Calculated properties

Calculations on O2 Sr1 Zn1 (space group Pnma) with r2SCAN+rVV10 yield a bulk modulus B of 106 GPa.

With r2SCAN+rVV10, we obtain for Be1 Ca2 N4 Os1 (space group I4̄) (no spin) a bulk modulus B of 131 GPa.

Calculations on Hg2 Mo1 P2 S2 (space group P3m1) with r2SCAN+rVV10 yield a bulk modulus B of 42 GPa.

Calculations on B2 Pt3 Rb1 (space group P6/mmm) with r2SCAN yield a bulk modulus B of 169 GPa.